{"compound": "tetragonal CsOs₂P₂", "space_group": "I4/mmm", "method": "PBE", "total magnetic moment per atom [μB per atom]": 0.00}
{"compound": "defect of charge −2 in silicon comprising 1 added Ge, 1 added P and 3 missing Si (geometry 71025f)", "method": "PBEsol", "energy relative to the initial configuration [eV]": -0.09}
{"compound": "monoclinic LuBiO₂Cl₂", "space_group": "P2₁/m", "method": "r2SCAN+D4", "electron density-of-states effective mass [m0]": 2.62, "minimum interband spacing to the next-higher band over near-edge electron states [eV]": 0.00, "electron effective mass in the lightest direction [m0]": 0.82, "maximum directional electron effective mass [m0]": 4.01, "energy separation to the next conduction band at the CBM [eV]": 0.00, "hole density-of-states effective mass [m0]": 2.41}
{"compound": "4H-SnS₂", "method": "r2SCAN+rVV10", "atomic volume [Å3/atom]": 23.1}
{"compound": "Cs2S", "space_group": "Pnma", "method": "HSE06", "calculated energy band gap [eV]": 3.26}
{"compound": "trigonal WB₃", "space_group": "P3̄m1", "method": "r2SCAN", "ΔHf [eV/atom]": -0.29}
{"compound": "NaLaPo2", "space_group": "R-3m", "method": "r2SCAN+rVV10", "atomic volume [Å3/atom]": 36.3}
{"compound": "tetragonal Ti₅SbTe₂", "space_group": "I4/mcm", "method": "r2SCAN", "atomic volume [Å3/atom]": 18.5}